Compound; Symmetry; Case; Theory; Remark; Result
lanthanum zinc oxide (LaZn3O4); Pm-3n, no. 223; -; r2SCAN+D3(BJ); -; density of states within about 0.4 eV of the Fermi level 0.170 states/eV per atom
V8O15; P-1; -; DFT-PBEsol; doubtful: the smearing may have much effect on the result; net moment 0.43 μB per atom
zinc manganese titanium oxide (ZnMn2TiO6); R3, no. 146; -; r2SCAN+rVV10; -; volume 10.1 Å³ per atom
SiSn; Pnnm, no. 58; -; DFT-PBEsol; -; "transverse speed of sound in a polycrystal 2.908 km/s; elastic Debye temperature 321.3 K"
NaNCO; R3m, no. 160; -1.2% biaxial strain in the (0001) plane; DFT-PBEsol; -; strain normal to the (0001) plane 0.549 %
Pd-Li compound Pd8Li; I4/mmm, no. 139; on the lattice of Pd8Cu; MACE-MPA-0 (machine-learned potential); -; "elastic constant C44 71.80 GPa; Poisson's ratio (Hill average) 0.343; longitudinal speed of sound in a polycrystal 4.197 km/s; transverse speed of sound in a polycrystal 2.053 km/s; elastic Debye temperature 277.4 K"
TiCo4Al3; P4/mmm; +2.4% biaxial strain in the (110) plane, other dimensions held; DFT-r2SCAN; -; "mean distance to the nearest neighbour 2.495 Å; shortest distance from Co to its first shell of neighbours 2.492 Å; longest distance from Co to its first shell of neighbours 2.535 Å"
ZrMnO4; P21/c; -; DFT-r2SCAN; -; "shortest distance from O to its first shell of neighbours 1.863 Å; longest distance from O to its first shell of neighbours 2.125 Å"
Pb2P3O10; Cm, no. 8; -; DFT-PBEsol; -; volume 13.2 Å³ per atom
HfPt2NiGe2; P-4m2; -; MACE-MPA-0 (machine-learned potential); -; energy of formation -0.49 eV per atom
Nb-Pd compound Nb2Pd; Fmmm, no. 69; -; DFT-HSE06; -; energy of formation -0.31 eV per atom
YSc2AlC; P4/mmm; -; MACE-MPA-0 (machine-learned potential); -; volume 19.7 Å³ per atom
CsMg3ZnPAs2; Pmm2, no. 25; -; DFT-PBEsol; -; extinction coefficient at 193 nm 1.939
Gd3Cd7; Cmmm; -; DFT-r2SCAN; without LO-TO splitting; top optical phonon 145 cm⁻¹
LiCuHgSiS4; I-4; -; DFT (LDA); -; volume 18.9 Å³ per atom
Pd2Ni2GeSi; P4mm; -; rSCAN; doubtful: it includes the strain energy of another functional's geometry; energy of formation -0.55 eV per atom